DFT results

| crystal | space group | case | method | remark | result |
|---|---|---|---|---|---|
| Cu7InO4 | #12 | (001) plane strained biaxially by +2.4% | optB88-vdW | - | calculated band gap 0.65 eV |
| BiNa2SbO6 | #146 | (0001) plane strained biaxially by -0.5% | SCAN | - | cell volume per atom 13.4 Å^3/atom |
| VLi5O4 | #31 | - | r²SCAN | - | maximum site-projected spin moment 1.760 μB |
| Ti2FeS2Se2 | #12 | - | revPBE | doubtful: it includes the strain energy of another functional's geometry | E_f -0.89 eV atom⁻¹ |